Simulation summary

Task: estimate the r²SCAN result for orthorhombic lanthanum orthotantalate.
Answer: heat of formation -3.52 eV atom⁻¹

Q: What does HSE06@PBE give for a thin (100)-oriented layer of ordered Mg0.75Zn0.25O (thickness ≈ 8 Å)?
A: The calculated E_gap is 4.00 eV.